Calculated properties

a-InGaO (In:Ga = 1:2), O vacancy (charge +1; the missing O was bonded to 1 In and 2 Ga; nearest metals Ga at 2.0 Å, In at 2.0 Å, Ga at 2.5 Å, Ga at 3.0 Å and Ga at 3.4 Å) by DFT-r2SCAN (remark: not checked against measurements; a learned potential made the glass; this form is never the stable one in HSE06) => rms width of the whole ESR spectrum from In, Ga and H hyperfine coupling 345.2 mT, root-mean-square width of the entire electron spin resonance spectrum arising from indium, gallium and hydrogen hyperfine interactions (neglecting the nucleus that broadens it most) 22.5 mT, fractional spin participation ratio in a supercell of approximately 180 atoms 0.041